According to PBE+D3(BJ), HfSSe (Pm) has an a of 6.325 angstrom, a unit cell dimension b of 3.659 angstrom and a c-axis length of 11.88 angstrom.

At the PET-OMAD-S (machine-learned potential) level, a (11-20)-oriented surface of AlBN2 (P3m1) (5.7 Å slab) shows a surface energy σ of 0.79 J/m^2.